Simulation summary

underdense amorphous InGaZnO$_{4}$ of density 5.24 g/cm³, O atom (bonded to 2 Ga and 2 Zn; 3.87 Å from the defect) at an O vacancy (charge +2; the missing O was bonded to 1 Ga and 3 Zn; nearest metals Zn at 1.8 Å, Ga at 2.0 Å, Zn at 2.8 Å, Zn at 2.8 Å and In at 3.5 Å)
functional: DFT (r2SCAN)
remark: not checked against measurements; a learned potential made the glass; includes a lasting rearrangement of the glass; without the cell's charged background, about 0.2 eV higher per unit of positive charge; with the core hole its sign may differ
ΔE$_{B}$(O 1s, initial state) with respect to the pristine-film O average: 0.70 eV
defect-induced initial-state shift in the O 1s binding energy of the same atom: 0.23 eV